Formula & System & Method & Shortest Ru–Ru bond length [Å] & d_max(Ru–Ru) [Å] & Ru–Cl bond length to the adsorbate [Å] \\
\hline
(2×2)-O_hcp/Ru(0001) at θ_O = 0.25 & surface Ru atom (bonded to 9 Ru, and to Cl of the adsorbate; 1.2 Å below the adsorbate-free surface's top heavy atom; one of 2 alike) beside intact adsorbed NbCl5, coverage 0.99 per nm² & r²SCAN+rVV10 & 2.59 & 2.73 & 2.46 \\